According to r2SCAN, Cr3 Ru4 V1 in Im-3m (remark: doubtful: the cell and its end members may not have kept one structure) has an energy of mixing from VRu and CrRu in the Pm-3m structure of -35.77 meV/atom.